Simulation summary

vdW-DF2 gives Cl₂ on Mo(110) with one threefold-hollow O per two surface Mo atoms in a (2×1) arrangement (coverage 0.89 per nm², reacted: split into 2 × Cl (on Mo), 1 Cl-Cl bond opened) a d_min(Cl_ads-Mo_surf) of 2.56 Å.
rev-vdW-DF2 predicts that CH₃CH₂CH₂_ads → CH₃CHCH₂_ads + H_ads on aluminum-terminated theta-phase CuAl₂(001) (remark: this method missed its lab check) has an activation energy from the adsorbed reactant of 1.07 eV.
HSE gives Y substitutional at the Mo site of freestanding single-layer 2H-MoS₂ (remark: such sites, shapes and spins missed their lab check) an overall spin moment when the charge is -2 of 1 μ_B, a dNN(Y–S), q = -2 of 2.60 Å and a Bader net charge on yttrium in charge state -2 of 1.76 e.
r2SCAN-D4//ωB97X-D3(BJ) gives gaseous ScMe (name: methylscandium) (remark: not checked against measurements) an adiabatic ionization energy (AIE) of 6.07 eV, a vertical EA of 0.53 eV, an electron affinity E(optimized neutral) − E(optimized anion) of 0.60 eV and a VDE of the anion of 0.68 eV.
r²SCAN gives HfO₂ with the antipolar Pbca structure (clamped to the polar phase's (111) plane at +2% biaxial strain, in its own lowest orientation) (remark: not checked against measurements) a pseudocubic lattice parameter, shortest axis of 5.060 Å, a middle pseudocubic lattice parameter of 5.100 Å and a longest pseudocubic lattice parameter of 5.278 Å.
GGA-PBEsol predicts that the band of the Si-Cl stretch of Cl bonded to Si (the lower in wavenumber of 2 such; 2 modes per cell) at the reacting site after the step SiH2Cl2(g) → SiH2Cl* + Cl* (at the two atoms of one dimer (bare Si and bare C)) on Si(001)-(2×1) surface terminated with hydrogen except at the reaction site (2.4 nm² cell) (remark: the product may have lower forms; less sure, as it couples to atoms that were held) has an intensity-weighted mean harmonic frequency of 512 cm-1.
r2SCAN-D4//ωB97X-D3(BJ) predicts that the NO⁻ + W(CO) fragmentation channel in DEA to gaseous W(CO)(NO) (remark: not checked against measurements; a ground state's spin is unsure) has a minimum energy thermochemically required for the reaction at 0 K of 3.53 eV.
LDA + Landauer transport predicts that the fcc Cu(111) / Ti-terminated Mn5Si3-type Ti5Si3(10-10) junction (listed from the bottom up, matched at 20:3 surface cells, strained by up to 1.8%, each crystal's close-packed rows turned from the last one's by 3°) (remark: the same calculation in r2SCAN missed its lab check on sharp joins of pure metals; an idealized interface; its magnetic state is unsure) has a spin-up specific resistance of 6.17 fΩ m² and an AR_↓ of 6.17 fΩ m².
PBE0-D3(BJ) gives the gas-phase reaction ZrI4 + NH3 → ZrI3(NH2) + HI (remark: not checked against measurements; the saddle lies below the separated products; the barrier from the reactants' complex may be much higher) a ΔH‡ (298 K), one step, relative to separated reactants of 64.5 kJ mol⁻¹ and a single-step activation entropy from isolated reactants at T = 298 K, p = 1 bar of -126 J/(mol K).
r²SCAN predicts that an O atom (bonded to 1 In, 1 Ga and 1 Zn; 3.20 Å from the defect) at an O vacancy holding one H (charge -1; as H on metal; the missing O was bonded to 1 Ga and 3 Zn; nearest metals Ga at 1.7 Å, Zn at 1.8 Å, Zn at 2.1 Å, Ga at 3.7 Å and In at 3.7 Å) in amorphous InGaZnO₄ with a low mass density of 4.75 g cm⁻³ (remark: not checked against measurements; a learned potential made the glass; it may ionize in a larger cell; metals trap two of the electrons, and in HSE06 such forms are almost never as stable as charge +1; without the cell's charged background, about 0.2 eV higher per unit of positive charge; with the core hole its sign may differ) has an initial-state oxygen 1s core-electron binding energy minus its mean value in the film without defects of 0.24 eV and an O 1s binding energy shift in the initial-state approximation, relative to the same atom without the defect of 0.09 eV.
r2SCAN+rVV10 gives butanethiol adsorbed on amorphous TiO₂ surface with an OH density of 4.1 nm⁻² (1.46 nm² cell) (remark: one patch of a glass that a learned potential made) a closest approach of the molecule's S to any surface Ti atom of 2.70 Å and a Bader charge of the adsorbate of 0.12 e.
ωB97M-V//ωB97X-D3(BJ) gives the gas-phase ion-pair formation e⁻ + AlCl(OMe) → Al(OMe)⁺ + Cl⁻ + e⁻ (remark: not checked against measurements) a minimum energy thermochemically required for the reaction at 0 K of 8.06 eV.
r2SCAN ΔSCF on r2SCAN+rVV10 geometries gives a Hf atom (in C6H15HfN2; bonded to 2 N and C, and to 2 O of the surface) of the adsorbed product of the step O-Hf(NEtMe)3* → O-Hf(NEtMe)(NMeCHMe)* + HNEtMe (earlier: Hf(NEtMe)4 binds at O-H and loses NEtMe as HNEtMe) on (101) face of alpha-cristobalite SiO₂ carrying 4.9 hydroxyls per square nanometre as single silanols (coverage 0.61 per nm²) (remark: not checked against measurements; the product may have lower forms; less sure for a transition metal in a compound) a shift in Hf 4f7/2 binding energy from that of Hf with 4 N nearest neighbours in Hf(NEtMe)4 vapour of 0.72 eV, an initial-state part of the Hf 4f7/2 shift (relative to Hf bonded to 4 N in gaseous Hf(NEtMe)4) of 1.01 eV and a final-state (screening) part of the Hf 4f7/2 shift (relative to Hf bonded to 4 N in gaseous Hf(NEtMe)4) of -0.29 eV.
RPBE//rev-vdW-DF2 predicts that the loss of one H atom from adsorbed CH₃CH(CH₃)NC(CH₃)NC(CH₃)CH₃ to the Cu(111) surface, leaving CH₃CH(CH₃)NC(CH₃)NC(CH₂)CH₃* and H* (remark: the reactant is unbound in this method, so this means little) has an activation energy from the adsorbed reactant of 0.47 eV.
GGA-PBEsol predicts that an Al_Si substitutional defect at the Σ5 (210)[001] symmetric tilt GB in NiSi₂ (fluorite) (one solute atom per 1.30 nm²) (remark: not checked against measurements; the cut leaves faces that lie above the crystal's plain ones) has a Rice-Wang change in work of separation per solute atom, solute at its most stable site on either fracture surface (negative if embrittling) of 0.29 eV.
r2SCAN+rVV10 predicts that one Co atom on free-standing monolayer 1H-WSe2 with two neighbouring Se vacancies in the upper face (remark: this method missed its lab check) has a depth of the deepest binding site below the free-atom energy (positive if bound) of 4.03 eV, an energy of the transition state for crossing the sheet, with the free atom as zero of -1.13 eV, an adsorption energy at the most stable site relative to bulk Co, negative if more stable than the bulk of 0.86 eV, an E_f of the penetration transition state (μ_Co = bulk Co) of 3.77 eV, a most favorable site energy, adatom on the perfect sheet as reference of -2.32 eV and an energy at the through-sheet saddle point with respect to an adatom on the defect-free sheet of 0.59 eV.
harmonic transition-state theory on RPBE//rev-vdW-DF2 gives H transfer from H₂O* to Me-amd* to form HMe-amd* and OH* on Rh(111) (HMe-amd: N,N'-dimethylacetamidine, Me-amd: N,N'-dimethylacetamidinate) a log10 of the forward rate constant in site⁻¹ s⁻¹ at 200 °C and unit coverages of 3.7, a log10 of the forward rate constant in site⁻¹ s⁻¹ at 300 °C and unit coverages of 4.7, a log10 of the forward rate constant in site⁻¹ s⁻¹ at 400 °C and unit coverages of 5.5 and a log10 of the reverse rate constant in s⁻¹ at 300 °C, per site at unit coverages of 13.0.
B2GP-PLYP-D3(BJ)//ωB97X-D3(BJ) gives gaseous GaMe2Br (name: bromodimethylgallium) (remark: not checked against measurements) an adiabatic ionization energy (AIE) of 9.25 eV, an electron affinity E(optimized neutral) − E(optimized anion) of 0.48 eV and a VDE of the anion of 1.51 eV.
r²SCAN predicts that the 1/2⟨110⟩{001} edge dislocation in C (carbon) in Fd3̄m, No. 227 (Burgers vector 1/2⟨110⟩, line along ⟨110⟩, glide plane (001), core structure: 5/7 ring, dipole array with cores 12 Å apart) (remark: not checked against measurements; the crystal between the cell's cores is strongly sheared) has a shortest C–C bond in the dislocation core of 1.44 Å and a max. C-C bond length (dislocation core) of 1.79 Å.
r2SCAN+rVV10 gives polar orthorhombic (Pca21) HfO2 with Zr on 25% of the cation sites, with the dopants filling adjacent cation planes in turn, normal to the polar phase's b axis (stress-free, Hf24Zr8O64 cell) a lattice constant a of 5.240 Å, a b-axis lattice parameter of 5.030 Å and a c lattice parameter of 5.053 Å.
HSE gives interstitial Al in zinc-blende GeSi in F-43m (ordered model, charge +1) (remark: from a small supercell, whose images affect the defect strongly) an interatomic separation r(Al-Si) for the 4 Si atoms closest to Al of 2.50 Å, an Al–Si bond-stretching stiffness for each of the 4 Si atoms closest to Al of 4.8 eV/Å², an interatomic separation r(Al-Ge) for the 6 Ge atoms closest to Al of 2.83 Å and an Al–Ge bond-stretching stiffness for each of the 6 Ge atoms closest to Al of 2.0 eV/Å².
RPBE//rev-vdW-DF2 predicts that the elementary step *C₂H₄ → *CH₂CH + *H over Sc/Si-terminated ScSi(010) (lattice parameters ordered c < a < b) has an activation energy from the adsorbed reactant of 0.97 eV and a transition-state energy relative to the gas-phase reactant of 0.62 eV.
PBE0-D3(BJ)//ωB97X-D3(BJ) gives the gas-phase dissociative ionization e⁻ + ScCl2(NHMe) → ScCl2 + NHMe⁺ (rearranged) + 2 e⁻ (remark: not checked against measurements) a minimum energy thermochemically required for the reaction at 0 K of 10.18 eV.
r2SCAN-D4//ωB97X-D3(BJ) gives the gas-phase dissociative electron attachment e⁻ + B(NMe2) → B⁻ + NMe2 (remark: not checked against measurements) a minimum energy thermochemically required for the reaction at 0 K of 4.40 eV.
ωB97M-V//ωB97X-D3(BJ) predicts that electron-impact cracking of PH₂(OH) gas to PH₂⁺ + OH + 2e⁻ (remark: not checked against measurements) has a minimum energy thermochemically required for the reaction at 0 K of 13.50 eV.
scalar-relativistic LDA predicts that an isolated pair of neutral Al and W atoms (lowest electronic state found, spin-unrestricted) (remark: unlike r2SCAN's) has a difference between the numbers of majority- and minority-spin electrons at 1.1 Å of 1.
HSE predicts that the O-site N dopant in amorphous InGaZnO (In/Ga/Zn = 3/1/1) (remark: a learned potential made the glass; not checked against measurements, and a related check on crystals missed) has a standard deviation over sites of the reaction energy for filling the O vacancy from ½N₂ (charge 0 when empty, -1 when filled, Fermi level at the CBM) of 0.59 eV.
r²SCAN gives CoSi₂ (cobalt disilicide) in Fm3̄m, No. 225 (fluorite-type structure, under a constant hydrostatic tension of 2 GPa, in tension along [111], other stresses relaxed, stress and strain counted from the hydrostatic state) (remark: the structure may change to another form before the highest stress) a separation of the neighboring silicon atoms pulled apart most under tensile loading to 22.5% strain of 3.109 Å.
LAK on r2SCAN geometries predicts that an O atom (bonded to 3 In at 2.01 to 2.13 Å) in amorphous In-Zn oxide (In:Zn = 5:1) (defect-free, quenched sample 1) (remark: such values missed their lab check; a learned potential made the glass) has a ¹⁷O quadrupole coupling C_Q (eQV_zz/h) of 5.32 MHz.
r²SCAN predicts that a free-standing 0.85 nm thick (0001) film of Ru in P63/mmc (4 atomic layers) (remark: this method missed its lab check on elements' work functions) has a work function of 5.00 eV.
scalar-relativistic CCSD(T) gives the isolated neutral Ga–I diatomic system (lowest electronic state found, head-on collision, by centre-of-mass energy) (remark: not checked against measurements) an internuclear separation at closest approach for E = 1 eV of 1.896 Å, an internuclear separation at closest approach for E = 3 eV of 1.817 Å, an internuclear separation at closest approach for E = 10 eV of 1.645 Å, an internuclear separation at closest approach for E = 30 eV of 1.415 Å, an internuclear separation at closest approach for E = 100 eV of 1.131 Å and an internuclear separation at closest approach for E = 300 eV of 0.894 Å.
PBE0-D3(BJ)//ωB97X-D3(BJ) gives the gas-phase reaction e + HfCl(NH₂) → NH₂⁺ + HfCl + 2e (remark: not checked against measurements; the spin-orbit correction may lower a closed shell slightly too much) a minimum energy thermochemically required for the reaction at 0 K of 15.62 eV.